Calculated properties

Ca-Y-Pt compound Ca2YPt in Cmcm
functional: DFT-r2SCAN
formation energy from the elements: -0.6 eV atom⁻¹

ScTiN (scandium titanium nitride) in R-3m
functional: DFT-PBEsol
remark: the magnetic order is undecided
maximum magnetic moment on an individual atom: 0.08 μ_B
spontaneous magnetization: 0.05 T
unsigned degree of spin polarisation at EF: 8 %
energy by which FM order is favored over the best competing order: 2 meV per magnetic atom

ZnZrNI3 in Pmmn
functional: DFT-r2SCAN
electronic part of the relative permittivity at the r²SCAN level: 5.03

BaZn2Cl6 (barium zinc chloride) in P2
functional: r²SCAN+rVV10
remark: without LO-TO splitting
highest Γ-point phonon frequency: 320 1/cm